Calculated properties

crystal; case; functional; remark; result
diamond(100)-(2×1) with one H per dimer atom, HF coverage 1.0 nm⁻²; 1.01 nm² cell; r2SCAN+rVV10; "a rebuilt layer, which a real surface needn't reach; from a provisional projection"; "mean F-C ICOHP (added F bonded to 1 C) -11.19 eV; mean F-C bond order ICOBI (added F bonded to 1 C) 0.84"
monoclinic HfO2; (Al_Hf–In_Hf) defect complex, charge -1, spin 1/2, about C1 symmetry, nucleus: O with 1 Al at 1.87 Å and 1 Hf at 2.13 Å, with the most spin; r2SCAN on HSE06 geometries; this charge is never the stable one; "quadrupole coupling eQVzz/h of ¹⁷O -9.67 MHz; net spin on the atom (in its Voronoi cell) 0.562 electrons"